Fe6AlInC2 (Fm-3m) was studied in SevenNet-l3i5 (machine-learned potential), where its transverse speed of sound in a polycrystal equals 3.055 km/s and its elastic Debye temperature equals 460.1 K.
SiGe2S6 (C2) was studied in PET-OMAD-S+D3(BJ) (machine-learned potential), where its transverse speed of sound in a polycrystal equals 2.665 km/s and its elastic Debye temperature equals 319.9 K.
In$_6$P$_4$SbAs (Cm, No. 8) was studied in GFN1-xTB (tight binding), where its transverse speed of sound in a polycrystal equals 1.941 km/s and its elastic Debye temperature equals 214.7 K.
SnGe$_2$S$_5$O (P1, No. 1) was studied in MACE-MPA-0+D3(BJ) (machine-learned potential), where its transverse speed of sound in a polycrystal equals 2.023 km/s and its elastic Debye temperature equals 236.8 K.
FeCo$_8$Se$_3$S$_5$ (I4mm, No. 107) was studied in PET-OMat-S (machine-learned potential), where its transverse speed of sound in a polycrystal equals 2.711 km/s and its elastic Debye temperature equals 368.4 K.
Within SevenNet-0 (machine-learned potential), Ni$_3$AgIn$_8$ (P422, No. 89) is found to have a transverse speed of sound in a polycrystal of 1.056 km/s and an elastic Debye temperature of 130.8 K.
Mg$_3$Zn$_3$Te$_5$Se (P31m, No. 157) was studied in PET-OMat-S+D3(BJ) (machine-learned potential), where its transverse speed of sound in a polycrystal equals 1.809 km/s and its elastic Debye temperature equals 195.8 K.
SrBiSbO$_6$ (P312, No. 149) was studied in MACE-MPA-0 (machine-learned potential), where its transverse speed of sound in a polycrystal equals 2.541 km/s and its elastic Debye temperature equals 335.4 K.